MoHfN$_2$F$_2$ [P$\bar{4}$m2, #115], on the lattice of HfZrN2F2 by revPBE => net magnetization 0.33 μB/atom
MgMnAs2 [R3m] by PBE => net magnetization 0.75 μB/atom
Mn$_2$SSe [P$\bar{6}$m2, #187], at 4 GPa by r2SCAN (remark: doubtful: it relaxed to a cell whose proportions differ from the given one's by over 8%) => net magnetization 2.48 μB/atom
VCrLiO$_5$ [Pmn2$_1$, #31] by r2SCAN => net magnetization 0.25 μB/atom
VLiO$_2$ [I4$_1$/amd, #141], +2.4% uniaxial strain along [110] by LDA => net magnetization 0.00 μB/atom
Cr$_9$Ti$_3$Si$_4$ [Pm, #6] by PBE => net magnetization 0.00 μB/atom
RuHfCa$_2$O$_6$ [C2/m, #12], on the lattice of Sr2HfRuO6 by PBE => net magnetization 0.20 μB/atom
CoKO$_2$ [I$\bar{4}$, #82] by PBEsol+U => net magnetization 0.00 μB/atom
YFeO3 [R-3] by HSE06 => net magnetization 0.00 μB/atom
MnCd$_6$O$_8$ [Fm$\bar{3}$m, #225] by r2SCAN => net magnetization 0.20 μB/atom
Fe2IrNi5 [I4/mmm] by PBE+rVV10L => net magnetization 1.20 μB/atom
TaFeLaKO$_6$ [F$\bar{4}$3m, #216] by PBEsol (remark: doubtful: the cells may be in different spin or electronic states, so their differences needn't come from the stated change) => net magnetization 0.47 μB/atom
CdCrTe$_2$ [R3m, #160] by PBE => net magnetization 1.00 μB/atom
Co$_5$Ir$_5$Ru$_2$ [P3m1, #156], +3% biaxial strain in the (10-10) plane by PBEsol (remark: doubtful) => net magnetization 0.68 μB/atom
Mn$_4$CaBa$_3$F$_{16}$ [Cm, #8] by r2SCAN => net magnetization 0.00 μB/atom
Ir$_3$O$_4$ [Fd$\bar{3}$m, #227] by PBE => net magnetization 0.00 μB/atom
CoCdF$_4$ [Cmmm, #65], +1.5% shear strain between [001] and [100] by PBEsol+U => net magnetization 0.50 μB/atom
ZnPdMn$_2$ [P4/mmm, #123] by rVV10 => net magnetization 0.00 μB/atom
AlRuMnTa [F$\bar{4}$3m, #216], -0.5% biaxial strain in the (001) plane by vdW-DF-cx => net magnetization 0.23 μB/atom
AgNi [R$\bar{3}$m, #166], at 1.5 GPa by PBE => net magnetization 0.17 μB/atom
GaPd$_4$Co [Pnma, #62] by PBE => net magnetization 0.00 μB/atom
beta-MnNi by PBEsol => net magnetization 2.15 μB/atom
Ni$_5$Co$_3$B$_4$ [Amm2, #38] by PBEsol => net magnetization 0.15 μB/atom
GdZnPO [R-3m] by r2SCAN => net magnetization 1.75 μB/atom